Q: What does DFT (LDA) give for In substituting for Sn in Sn2TiGeSe8 [P-4] (1 in 4) (remark: doubtful: the moment doesn't fit the electron count, so bands are partly filled on this k-mesh)?
A: The total spin magnetic moment of the cell is 0.739 μB and the largest local spin magnetic moment μ_spin is 0.046 μB.

Task: estimate the PET-OMat-S (machine-learned potential) result for the (112̄0) InGaPAs surface [R3m, No. 160] (thickness t = 8.1 Å).
Answer: E_surf 0.44 J/m^2

Task: estimate the DFT-PBEsol result for the (001) alpha-SrSi₂ surface (thickness t = 4.9 Å).
Answer: E_surf 0.92 J/m^2

Task: estimate the PBE+rVV10L result for TaSi₂C₂Sn [Imm2, No. 44].
Answer: near-Fermi-level density of states (DOS, window half-width ≈ 0.4 eV) 0.356 states/eV per atom

Q: What does MACE-MPA-0+D3(BJ) (machine-learned potential) give for the (112̄0) face of indium scandium oxide InScO₃ [P3m1, No. 156] (thickness t = 11.8 Å)?
A: The E_surf is 1.49 J/m^2.

Q: What does PET-MAD-S 1.6 (machine-learned potential) give for Sn₂GeSi₃N₈ [R3m, No. 160]?
A: The ΔHf is -0.44 eV/atom.

Q: What does DFT-PBE give for Br on the Te site (Br(Te)) (site 2 of 5) in SnGeSb₂Te₅ [Cm, No. 8] (1 out of 20)?
A: The ΔE_sub is -0.84 eV.

Q: What does DFT-r2SCAN give for the sodium selenide Na₂Se₃ [Cmc2₁, No. 36]?
A: The ΔHf is -0.78 eV/atom.

Task: estimate the PET-OMAD-S+D3(BJ) (machine-learned potential) result for the (010) surface of MgZn3O4 [Cm] (8.2 Å film).
Answer: E_surf 1.48 J/m^2

Task: estimate the DFT (LDA) result for neutral antisite Al on the Sb sublattice (Al(Sb)) in ordered Al₀.₇₅In₀.₂₅Sb [P4̄3m, No. 215] (pure-element reservoirs, 32-atom supercell) (remark: doubtful).
Answer: formation enthalpy 2.08 eV

Task: estimate the rev-vdW-DF2 result for Br on the Te site (Br(Te)) (next to 6 Ge) in Sc₂Ge₂Te₅ [P3̄m1, No. 164] (1 out of 20).
Answer: cell length a 4.168 Å, unit-cell edge length c 17.10 Å, average distance from the impurity site to the 6 nearest atoms 3.032 Å and change in average atomic volume 0.138 %

Q: What does DFT-r2SCAN give for Fe₆As₂P [P6̄, No. 174] (remark: doubtful: it includes the strain energy of another functional's geometry)?
A: The enthalpy of mixing ΔH_mix from the P6̄2m end members Fe₂P and Fe₂As is 7.613 meV atom⁻¹.

Task: estimate the SCAN result for Co6Ni2Si3Ge [Pm].
Answer: near-Fermi-level density of states (DOS, window half-width ≈ 0.4 eV) 0.499 states/eV per atom, spin polarisation near the Fermi level -19.63 % and largest local spin magnetic moment μ_spin 1.206 μB

Q: What does DFT-PBEsol give for a neutral Li interstitial (Liᵢ) in ordered Si₀.₅Ge₀.₅ [Imm2, No. 44] (biaxially strained by +1.2% in the (110) plane, cell of 32 atoms)?
A: The largest displacement of a host atom is 0.089 Å.

Q: What does DFT-PBE give for NaLi₃C₂O₆ [C2/m, No. 12] (remark: doubtful)?
A: The mass density is 1.965 g/cm^3, the cell length a is 9.677 Å, the unit-cell edge length c is 5.850 Å, the conventional unit-cell parameter β is 91.26 ° and the Na–neighbour distance averaged over the 6 closest atoms is 2.359 Å.

Task: estimate the BLYP result for the (101̄0) face of zirconium aluminum nitride ZrAlN₂ [P3̄m1, No. 164] (thickness t = 10.4 Å) (remark: doubtful: it includes the strain energy of another functional's geometry).
Answer: E_surf 1.21 J/m^2